Task: estimate the r2SCAN+rVV10 result for Zn3Ta2O8 (space group C2/c).
Answer: ΔHf -2.47 eV/atom

Q: What does r2SCAN+rVV10 give for Co8Ni3 (space group C2/m) (remark: doubtful: it includes the strain energy of another functional's geometry)?
A: The ΔHf is -0.02 eV/atom.

Task: estimate the MACE-MPA-0 (machine-learned potential) result for Ta2Nb3Pt (space group Cmmm).
Answer: ΔHf -0.23 eV/atom

Task: estimate the DFT-r2SCAN result for KAuSeS (space group I4/m).
Answer: ΔHf -0.71 eV/atom

Task: estimate the r2SCAN+D4 result for KAsF6 (space group C2/m).
Answer: ΔHf -2.64 eV/atom

Q: What does PET-MAD-S 1.6 (machine-learned potential) give for Sc16SeS (space group P-62m)?
A: The ΔHf is -0.45 eV/atom.

Task: estimate the DFT-HSE06 result for Al2LiSc2 (space group P4/mbm).
Answer: ΔHf -0.28 eV/atom

Q: What does r2SCAN+rVV10+SOC give for Cd2GeAs4 (space group Pnma) (remark: doubtful: it includes the strain energy of another functional's geometry)?
A: The ΔHf is -0.13 eV/atom.

Task: estimate the DFT-HSE06 result for Sc2W2C3 (space group C2/m) (remark: doubtful: it includes the strain energy of another functional's geometry).
Answer: ΔHf -0.50 eV/atom

Task: estimate the PET-OMAD-S (machine-learned potential) result for MoWGe2 (space group P-6m2).
Answer: ΔHf -0.01 eV/atom

Task: estimate the DFT-r2SCAN result for Nb3TaAg4O12 (space group Im-3m).
Answer: ΔHf -2.09 eV/atom

Task: estimate the HSE06+D3(BJ) result for TiHf3Se8 (space group P2/m) (remark: doubtful: it includes the strain energy of another functional's geometry).
Answer: ΔHf -1.45 eV/atom